Calculations on the Au5Pt(010) surface (Cmmm) (slab thickness = 6.0 Å) with HSE03 (remark: doubtful: it includes the strain energy of another functional's geometry) yield a surface energy of 1.0 J/m². Calculations on the Ga2InBaGe(100) surface (C2) (slab thickness = 7.2 Å) with HSE06 hybrid DFT yield a work function of 3.7 eV. Calculations on the (110) surface of TiMoC (I41md) (7.5 Å film) with PET-OMat-S (machine-learned potential) yield a surface energy of 2.7 J/m². Calculations on Y2SrBaO5 (Cm) with r2SCAN meta-GGA yield a formation energy of -3.4 eV per atom. With PBEsol+DMFT, we obtain for the (001) surface of Pd2In (Pnma) (4.1 Å film) a largest lasting moment of a d shell in the paramagnet of 0.000 μB, a largest instantaneous moment of a d shell of 0.638 μB and a mass enhancement of the quasiparticles of 1.026. With DFT (PBEsol), we obtain for Sb substituting for Te (next to 3 Ca and 3 Sr) in SrCa2Te3 (P-3m1) (1 in 12) a substitution energy of 2.3 eV. Calculations on the CuPtCo(110) surface (I4mm) (slab thickness = 11.3 Å) with DFT (PBEsol) yield a net magnetic moment of 0.7 μB per atom. With r2SCAN meta-GGA, we obtain for the Li2RbF3(100) surface (Immm) (slab thickness = 5.8 Å) a surface energy of 0.5 J/m². Calculations on the neutral Zr vacancy (site 3 of 5) in Zr5Hf2C3N4 (Cm) (42 atoms per supercell, pure elements as reference) with r2SCAN meta-GGA yield a formation energy of 3.3 eV. Calculations on the LaMg5Sr4(101) surface (P4/mmm) (slab thickness = 12.0 Å) with DFT (PBEsol) yield a work function of 2.9 eV. With SevenNet-0 (machine-learned potential), we obtain for the BiCuCa(010) surface (Pnma) (slab thickness = 11.5 Å) a surface energy of 0.5 J/m². With r2SCAN meta-GGA, we obtain for the RuYO3(100) surface (Pnma) (slab thickness = 11.6 Å) (remark: doubtful) a work function of 4.3 eV. Calculations on the PbCsCl2Br(100) surface (P4/mbm) (slab thickness = 7.7 Å) with SCAN+rVV10 (remark: doubtful: it includes the strain energy of another functional's geometry) yield a surface energy of 0.2 J/m². With r²SCAN+rVV10, we obtain for the GaNiSc2(110) surface (P4/mmm) (slab thickness = 9.1 Å) a surface energy of 1.6 J/m². With r2SCAN meta-GGA, we obtain for a Sc substitutional on Y (next to 12 Cu, 1 Ga and 3 Y) in GaCu8Y3 (Cm) (site fraction 1/9) a density of states within about 0.4 eV of the Fermi level of 0.517 states/eV per atom. With SevenNet-0 (machine-learned potential), we obtain for CuNi2Ge4 (R-3m) a lowest optical phonon at the zone centre (negative if imaginary) of 50.39 cm⁻¹. Calculations on a Ge substitutional on Nb (8-fold site) in Nb2TiMgO8 (C2) (site fraction 1/4) with PBEsol+U yield a net spin moment of the cell of 1 μB and a largest spin moment on one atom of 0.207 μB. Calculations on the AuRh2Y2(100) surface (P4/mbm) (slab thickness = 3.6 Å) with r2SCAN meta-GGA (remark: doubtful) yield a density of states within about 0.2 eV of the Fermi level of 0.616 states/eV per atom. Calculations on the ZnAu4(10-11) surface (R-3m) (slab thickness = 10.0 Å) with HISS yield a calculated band gap of 0.0 eV. Calculations on MgTi2Ir2 (P4/mbm) with DFT (PBEsol) yield a volume of 16 Å³ per atom. With DFT-LDA, we obtain for the CaKAs(100) surface (P4/nmm) (slab thickness = 5.1 Å) (remark: doubtful: it includes the strain energy of another functional's geometry) a surface energy of 0.4 J/m². Calculations on the Ac2MgO4(100) surface (I4/mmm) (slab thickness = 5.9 Å) with r2SCAN meta-GGA yield an ionization potential of 3.4 eV. With vdW-DF, we obtain for Sr3Ir2Ga4 (C2/m) (remark: doubtful: it includes the strain energy of another functional's geometry) a formation energy of -0.5 eV per atom. Calculations on ZnRhCa (Pnma) with r2SCAN meta-GGA yield a volume of 19 Å³ per atom.